GeNiRu (space group P4/nmm, no. 129) by AM05 → volume 12.8 Å3/atom
CNNb₂Ta₂ (space group P3m1, no. 156), (0001)-plane biaxial strain: +1% by r²SCAN → lattice strain perpendicular to the (0001) planes -0.727 %
TiVSi2 (space group Immm) by AM05 → density of states within about 0.2 eV of the Fermi energy 0.622 states/eV per atom, mean Fermi speed 4.154 10⁵ m/s
HfN₂Zn (space group I4₁/amd, no. 141) by r²SCAN → directionally averaged hole effective mass (harmonic mean) 0.572 m_e, E − E(P3m1) 60.99 meV per atom
RbAlAsH (space group P3m1) by PET-OMat-S (machine-learned potential) → heat of formation -0.46 eV atom⁻¹
NbSi5C6 (space group P3m1) by r²SCAN → density of states within about 0.4 eV of the Fermi energy 0.181 states/eV per atom
chalcopyrite CuGaSe₂ by r²SCAN → heat of formation -0.58 eV atom⁻¹; vs expt.: formation enthalpy -316.6 kJ/mol, or -0.8203 eV/atom
Nb₂O₈Pd₃ (space group P1̄, no. 2), lattice fixed to that of Cu₃Nb₂O₈ by HSE (remark: doubtful) → calculated band gap 1.52 eV
W3MoN4 (space group P-6m2) by SOGGA11 → heat of formation -0.24 eV atom⁻¹
BeCdHgS₄Zn (space group Pm, no. 6) by GGA-PBEsol → directionally averaged hole effective mass (harmonic mean) 0.345 m_e, VRH shear modulus G 27.13 GPa, polycrystalline Young's modulus (Hill) 72.28 GPa, VRH Poisson's ratio 0.332, vL (polycrystal) 4.537 km s⁻¹
AgCa₂IO₆ (space group R3, no. 146), under uniaxial strain of +1.5% in the [11̄00] direction by GW (G0W0@HSE06) → calculated lowest direct bandgap 4.065 eV
AgCuNi₂O₄ (space group P6̄m2, no. 187) by PET-OMat-S (machine-learned potential) → elastic modulus C44 12.79 GPa, VRH Poisson's ratio 0.379, vL (polycrystal) 5.174 km s⁻¹, transverse acoustic velocity vT in polycrystalline form 2.284 km s⁻¹, θD^el 339.9 K
AlGaN₄Sc₂ (space group P4/mmm, no. 123) by PET-OMAD-S+D3(BJ) (machine-learned potential) (remark: without LO-TO splitting) → highest-frequency Γ mode without LO–TO splitting 740 cm⁻¹
Cd₂S₃SeZn₂ (space group Pmm2, no. 25) by PET-OMat-S (machine-learned potential) → bulk elastic modulus 57 GPa
Ca2PdNiZn (space group Imm2), +3% biaxial strain in the (001) plane, other dimensions held by PET-OMat-S (machine-learned potential) (remark: without LO-TO splitting) → highest-frequency Γ mode without LO–TO splitting 185 cm⁻¹
CaCo₂SbSi (space group I4mm, no. 107), (001)-plane biaxial strain: +2.4% by r²SCAN → lattice strain perpendicular to the (001) planes -2.437 %
CCl₄ (space group I4̄2m, no. 121) by r2SCAN+D3(BJ) → heat of formation -0.31 eV atom⁻¹
MgZnTe2 (space group P-4m2), -1.5% biaxial strain in the (001) plane by DD-RSH-CAM → calculated lowest direct bandgap 3.032 eV
WTiZr2S8 (space group C2/m) by PET-MAD-S 1.6 (machine-learned potential) → VRH shear modulus G 30.47 GPa, polycrystalline Young's modulus (Hill) 75.52 GPa, frequency of the highest optical mode at Γ in the computed cell 376.6 cm⁻¹, VRH Poisson's ratio 0.239, vL (polycrystal) 4.507 km s⁻¹, transverse acoustic velocity vT in polycrystalline form 2.638 km s⁻¹
CrW₃ (space group Fm3̄m, no. 225) by AM05 → calculated band gap 0.00 eV
BrI₂ (space group C2, no. 5), +3% strain along the [010] axis, no transverse cell relaxation by r2SCAN+D3(BJ) → average distance from each atom to its closest neighbor 2.762 Å, minimum distance from Br to its nearest neighbors 2.718 Å, longest Br bond length in the first coordination shell 2.766 Å
Ru2CoAl4 (space group R-3m), +1% uniaxial strain along [11-20] by PET-OMat-S (machine-learned potential) → lowest ω_opt(Γ) (< 0 if imaginary) 92.30 cm⁻¹
Be2Zn3S4Se (space group I-4m2) by PET-MAD-S 1.6 (machine-learned potential) (remark: without LO-TO splitting) → highest-frequency Γ mode without LO–TO splitting 597 cm⁻¹
Ga₂HfZn (space group P4/mmm, no. 123) by GGA-PBEsol → elastic modulus C13 71.06 GPa, elastic modulus C33 218.4 GPa, elastic modulus C44 67.36 GPa, Drude plasma energy ħω_p averaged over directions 6.323 eV, free-carrier plasma energy in the ab plane 6.224 eV, Drude plasma frequency for light polarized along c 6.517 eV